Simulation summary

[r2SCAN+SOC] Pt2Pd7 [P-31m], neutral Pd vacancy (next to 10 Pd and 2 Pt), 27-atom cell: density of states within about 0.4 eV of the Fermi level = 1.518 states/eV per atom
[HSE06] tetragonal Ga3 La1 Zn1 [#107]: density of states within about 0.4 eV of the Fermi level = 0.211 states/eV per atom
[mBEEF] NbRuAl2 [P4/mmm]: density of states within about 0.4 eV of the Fermi level = 0.553 states/eV per atom
[HSE06] orthorhombic S3 Se1 W6 [#38]: density of states within about 0.4 eV of the Fermi level = 0.581 states/eV per atom
[PBEsol] CaBi [P4/mmm], neutral C interstitial, 32-atom cell (remark: doubtful): density of states within about 0.4 eV of the Fermi level = 0.392 states/eV per atom
[vdW-DF2] orthorhombic Ge5 Sn3 [#25]: density of states within about 0.4 eV of the Fermi level = 0.103 states/eV per atom
[r²SCAN] tetragonal Fe2 Mn1 Pt1 [#139] (remark: not the ground state): density of states within about 0.4 eV of the Fermi level = 0.734 states/eV per atom, spin polarisation near the Fermi level = -50.87 %, largest spin moment on one atom = 3.700 μB
[rev-vdW-DF2] HfZr3C4 [R-3m]: density of states within about 0.4 eV of the Fermi level = 0.158 states/eV per atom